Calculated properties

crystal & space group & case & functional & remark & result \\
\hline
CaLiGa3 & I-4m2 & - & LDA & - & ΔE_f -0.46 eV/atom \\
Li2HfF6 & P-31m & - & evGW0@r²SCAN & - & computed E_g^dir 12.67 eV \\
alpha-GeSe & Pnma & +0.75% uniaxial strain along [010] & rev-vdW-DF2 & - & average electron effective mass 0.23 m_e \\
Hf3Ga2 & P4/mbm & +1% biaxial strain in the (001) plane & HISS & - & electronic density of states near the Fermi level (within about 0.2 eV) 0.738 states/eV per atom; strain energy per atom 0.918 meV/atom; mean biaxial stress (tension positive) 0.062 GPa \\
Bi3NbO7 & C2221 & +1.6% biaxial strain in the (010) plane & HSE06 & - & computed E_g^dir 3.193 eV \\
Sc6WO12 & R-3 & +2.4% biaxial strain in the (0001) plane & HSE06 & doubtful: two programs disagree under PBEsol & strain energy per atom 11.84 meV/atom \\
Na2FeC5N6H4O3 & Pnnm & -1% biaxial strain in the (001) plane & PET-MAD-S 1.6 (machine-learned potential) & - & strain energy per atom 0.300 meV/atom; mean biaxial stress (tension positive) -0.378 GPa \\
MgNi5Sn & P4/mmm & - & HSE06 & - & computed energy gap 0.00 eV \\
ordered Mg0.375Hg0.625S & R3m & at 2 GPa & PBEsol & - & directional harmonic mean hole mass ⟨1/m_h*⟩⁻¹ 0.256 m_e \\
Hg3BeTe4 & R3m & - & TASK & - & computed energy gap 0.27 eV \\
Cd4MgHgBe2Te8 & Imm2 & +2.4% shear strain between [001] and [010] & r2SCAN & - & directional harmonic mean hole mass ⟨1/m_h*⟩⁻¹ 0.265 m_e; strain energy per atom 1.358 meV/atom; shear component of the stress tensor 0.575 GPa \\
FeIr4Zn2Sn & P4/mmm & - & PBEsol+DMFT & - & largest persistent d-electron local moment in the paramagnet 2.907 Bohr magnetons; instantaneous d-shell moment (maximum over sites) 3.052 Bohr magnetons \\
In2Ga5P7 & R3m & - & PBEsol & - & average electron effective mass 0.16 m_e \\
AgSn5Sb4 & I4/mmm & - & PET-OMat-S (machine-learned potential) & without LO-TO splitting & highest Γ-point phonon frequency 128 cm^-1 \\
Ti5In3 & P63/mcm & - & PBEsol & - & atomic volume 18.5 Å3/atom \\
Zr2NbSi2 & P4/mbm & -3.6% uniaxial strain along [110] & SG4 & - & atomic volume 17.0 Å3/atom \\